{"compound": "Pd-Pt-Cu compound PdPtCu₆", "space_group": "Fm3̄m", "method": "DFT-PBEsol", "formation enthalpy [eV per atom]": -0.11}